monoclinic C₆H₆NBr in P2₁/m, monoclinic | r²SCAN+rVV10 | minimum carbon–hydrogen bond distance d_min: 1.08 Å | minimum carbon–nitrogen bond distance d_min: 1.31 Å | closest C–C contact distance: 1.39 Å | minimum carbon–bromine bond distance d_min: 1.93 Å
Ca2AgZn3Sn4 in P-4m2 | r2SCAN meta-GGA | minimum zinc–tin bond distance d_min: 2.56 Å | minimum silver–tin bond distance d_min: 2.76 Å | minimum calcium–tin bond distance d_min: 3.39 Å
tetragonal AlAg₂Ca₅ in I4/mcm, tetragonal | r2SCAN meta-GGA | closest Ag–Ag contact distance: 2.80 Å | minimum calcium–silver bond distance d_min: 3.17 Å | minimum calcium–aluminum bond distance d_min: 3.36 Å
Y3Se2 in P-3m1 | r²SCAN+rVV10 | R at λ = 450 nm: 28 % | R at λ = 550 nm: 56 % | R at λ = 633 nm: 59 % | R at λ = 650 nm: 58 %
monoclinic InAuPt₄ in P2₁/m, monoclinic | r2SCAN meta-GGA | volume: 16 Å3/atom
orthorhombic Er₃SiO₁₀Se₂F in Pnna, orthorhombic | r2SCAN meta-GGA | minimum silicon–oxygen bond distance d_min: 1.63 Å | minimum selenium–oxygen bond distance d_min: 1.70 Å | minimum erbium–fluorine bond distance d_min: 2.17 Å | minimum erbium–oxygen bond distance d_min: 2.18 Å
hexagonal VCuS₂ in P6₃/mmc, hexagonal | r2SCAN meta-GGA | principal EFG component V_zz at the Cu site: -9.38 ×10²¹ V/m² | Cu quadrupolar asymmetry parameter η_Q: 0.01 | Cu quadrupolar coupling constant C_Q (absolute value): 49.9 MHz | max. NQR freq. (Cu): 25.0 MHz | principal EFG component V_zz at the V site: -3.74 ×10²¹ V/m² | V quadrupolar asymmetry parameter η_Q: 0.77
tetragonal Mg₃SrBa₂ in P4/mmm, tetragonal | r2SCAN meta-GGA | bulk resistivity times mean free path along the axis where the product is largest: 25.9 ×10⁻¹⁶ Ω m²
cubic Zn₂Ag in Fd-3m, cubic | r2SCAN meta-GGA | closest Zn–Zn contact distance: 2.51 Å | minimum silver–zinc bond distance d_min: 2.95 Å
orthorhombic Zn₃AuCa₄ in Pmm2, orthorhombic | r2SCAN meta-GGA | ε_1 at 633 nm: -11 | Im(ε) at 633 nm: 7.3
tetragonal Bi₃AlHf₂ in P-4m2, tetragonal | r2SCAN meta-GGA | minimum aluminum–bismuth bond distance d_min: 2.86 Å | minimum hafnium–bismuth bond distance d_min: 3.05 Å
LiRhSe2 in P-3m1 | r2SCAN meta-GGA | formation enthalpy: -0.9 eV atom⁻¹
orthorhombic SnCrAgSe₃ in Cmcm, orthorhombic | r2SCAN meta-GGA | splitting between the top valence band and the next same-spin band: 0.12 eV
Mg2PuIrO8 in Cmmm | r2SCAN meta-GGA | formation enthalpy: -2.1 eV atom⁻¹
tetragonal GaRb₄Cl₅ in I4, tetragonal | r²SCAN with spin–orbit coupling | hole-band spin splitting: 0.00 meV | CB spin splitting: 4 meV
MnNi2Cu in I-4m2 | r2SCAN meta-GGA | unscreened free-electron (Drude) plasma energy: 3.80 eV | lowest of the three principal unscreened plasma energies: 3.00 eV | energy of the lowest-lying plasmon: 11.15 eV | plasmonic FOM (−Re ε/Im ε) at 633 nm: 0.31 | solar absorptivity of the opaque material: 35 % | T_lum (film thickness 10 nm): 18 %